## NiCu3 [No. 65]
r2SCAN results
average linear CTE at 100 K: 8.1 ppm/°C
average linear CTE at 200 K: 12.2 ppm/°C
average linear CTE at 300 K: 13.4 ppm/°C
average linear CTE at 400 K: 13.8 ppm/°C
average linear CTE at 500 K: 14.1 ppm/°C
average linear CTE at 700 K: 14.3 ppm/°C

## GdTa7O19 [No. 188]
r2SCAN results
average linear CTE at 1000 K: 7.4 ppm/°C
average linear CTE at 1300 K: 7.4 ppm/°C

## Mg8Pt4B [No. 227]
r2SCAN results
average linear CTE at 1000 K: 12.2 ppm/°C
average linear CTE at 1300 K: 12.2 ppm/°C

## full-Heusler Co2MnAl
r2SCAN results
average linear CTE at 100 K: 4.8 ppm/°C
average linear CTE at 200 K: 9.2 ppm/°C
average linear CTE at 300 K: 10.8 ppm/°C
average linear CTE at 400 K: 11.5 ppm/°C
average linear CTE at 500 K: 12.0 ppm/°C
average linear CTE at 700 K: 12.6 ppm/°C

## half-Heusler MgCuBi [F-43m]
r2SCAN results
average linear CTE at 100 K: 12.9 ppm/°C
average linear CTE at 200 K: 16.7 ppm/°C
average linear CTE at 300 K: 17.6 ppm/°C
average linear CTE at 400 K: 18.0 ppm/°C
average linear CTE at 500 K: 18.2 ppm/°C
average linear CTE at 700 K: 18.4 ppm/°C

## 4H-ZnS
r2SCAN results
average linear CTE at 1000 K: 8.4 ppm/°C
average linear CTE at 1300 K: 8.4 ppm/°C

## W [No. 223]
r2SCAN results
average linear CTE at 100 K: 2.9 ppm/°C
average linear CTE at 200 K: 4.0 ppm/°C
average linear CTE at 300 K: 4.3 ppm/°C
average linear CTE at 400 K: 4.4 ppm/°C
average linear CTE at 500 K: 4.5 ppm/°C
average linear CTE at 700 K: 4.5 ppm/°C
lab value: W (Im-3m): linear thermal expansion coefficient 4.6 10⁻⁶/K (wire)

## stannite Cu2CdGeSe4 [I-42m]
r2SCAN results
average linear CTE at 100 K: 5.5 ppm/°C
average linear CTE at 200 K: 8.8 ppm/°C
average linear CTE at 300 K: 9.6 ppm/°C
average linear CTE at 400 K: 9.9 ppm/°C
average linear CTE at 500 K: 10.1 ppm/°C
average linear CTE at 700 K: 10.2 ppm/°C